[LDA] Sr3CrN3 (P63/m), uniaxial strain ∥ [0001]: +3%: density of states within about 0.4 eV of the Fermi level = 0.316 states/eV per atom
[r2SCAN+rVV10] TaSi5C6 (P3m1): density of states within about 0.4 eV of the Fermi level = 0.180 states/eV per atom
[PW91] hexagonal Mg2Ni, -3% strain along [0001], no Poisson relaxation: density of states within about 0.4 eV of the Fermi level = 0.433 states/eV per atom
[PBE] Al6N5P (P3m1), +2% (0001) biaxial strain, out-of-plane dimension fixed: density of states within about 0.4 eV of the Fermi level = 0.051 states/eV per atom
[r2SCAN] WHfSTe3 (P-3m1), on the lattice of WMoSTe3: density of states within about 0.4 eV of the Fermi level = 0.402 states/eV per atom
[r2SCAN] Sc2Ge2Te5 (P3m1), P3m1 order with 36% unlike pairs: density of states within about 0.4 eV of the Fermi level = 0.203 states/eV per atom
[LDA+U] Sn5Cd3O8 (P4mm): density of states within about 0.4 eV of the Fermi level = 0.243 states/eV per atom
[r2SCAN] AuFeOS (Cmme), in the unit cell of AuFeOSe: density of states within about 0.4 eV of the Fermi level = 0.701 states/eV per atom, largest spin moment on one atom = 3.520 μB
[PBEsol] VWO5 (Pmn21), biaxially strained by -1.2% in the (001) plane: density of states within about 0.4 eV of the Fermi level = 0.279 states/eV per atom, spin polarisation near the Fermi level = 66.24 %, largest spin moment on one atom = 0.674 μB, energy relative to the unstrained cell = 3.164 meV/atom, mean in-plane stress, positive in tension = -3.337 GPa
[PBE] NbW2MoSe8 (Pmm2), uniaxial strain ∥ [001]: +1% (remark: doubtful: the average over energy may be far from the value at the Fermi level itself, and can even change the other way): density of states within about 0.4 eV of the Fermi level = 0.267 states/eV per atom
[RPBE] V2TaNbO8 (Imm2), FM ordering: density of states within about 0.4 eV of the Fermi level = 0.358 states/eV per atom, spin polarisation near the Fermi level = 92.23 %, largest spin moment on one atom = 1.373 μB
[r2SCAN+D4] rock salt CdSe, starting from the halite prototype (remark: doubtful): density of states within about 0.4 eV of the Fermi level = 0.089 states/eV per atom